Simulation summary

amorphous InGaZnO4 (cooled at 270 K/ps), Ga atom (bonded to 5 O; to 4 O without the defect; 3.10 Å from the defect) at interstitial H (charge -1; as a hydroxyl; nearest metals Ga at 2.3 Å, Ga at 2.6 Å, In at 2.9 Å, Ga at 2.9 Å and Zn at 3.0 Å) by r2SCAN (remark: such values missed their lab check; a learned potential made the glass; metals trap two of the electrons, and in HSE06 such forms are almost never as stable as charge +1; includes a lasting rearrangement of the glass) => ⁷¹Ga quadrupolar coupling constant C_Q -26.6 MHz, η<sub>Q</sub> 0.37